First-principles data

MnPaP₂N₆ (No. 15) by r2SCAN → distance to the next valence band of its spin 1.26 eV
YCu₂Al₂ (No. 139) by r2SCAN → states at the Fermi level 0.45 per eV per atom
ScHf₂Fe₄Si₄ (No. 12) by r2SCAN → volume 14.6 Å³ per atom
Fr2TaI6 (I4/mmm) by r2SCAN+rVV10 → net magnetic moment 0.11 μB per atom
CuFeCr₄Se₄S₄ (No. 216) by r2SCAN → effective density of valence states at 300 K 2.1e+19 per cm³, distance to the next valence band of its spin 0.00 eV, distance to the valence top of the other spin 0.41 eV
CaIn₃Sn (No. 63) by r2SCAN → absorption of a small sphere in water (400 to 700 nm) 9.0 μm²/μm³, absorption of a small sphere in water (700 to 1350 nm) 2.8 μm²/μm³
SrPdGe (No. 109) by r2SCAN → permittivity at 633 nm (ε1) -3.3, permittivity at 633 nm (ε2) 11
KNaPtP2 (Cmcm) by r2SCAN + SOC → valence spin splitting 0.00 meV, valence spin splitting coefficient α 0.00 eV Å, conduction spin splitting 0.00 meV, conduction spin splitting coefficient α 0.00 eV Å
Sr₆YRh(BO₃)₆ (No. 148) by r2SCAN → gap slope with pressure 13.6 meV/GPa, theoretical gap slope with log volume -1.23 eV, theoretical least direct gap slope with log volume -1.14 eV, hydrostatic bulk modulus 90.1 GPa
La₂Cr₂C₃ (No. 12) by r2SCAN → largest spin moment within a sphere 0.91 μB
Sr₂Mg₄Sn₃Ge (No. 115) by r2SCAN → states at the Fermi level per eV per atom of its element (Sr 4d) 0.15, states at the Fermi level per eV per atom of its element (Sn 5s) 0.022, states at the Fermi level per eV per atom of its element (Sn 5p) 0.47, states at the Fermi level per eV per atom of its element (Ge 4s) 0.063, states at the Fermi level per eV per atom of its element (Ge 4p) 0.45
Hf2PdH2 (I4/mmm) by r2SCAN → formation energy -0.55 eV per atom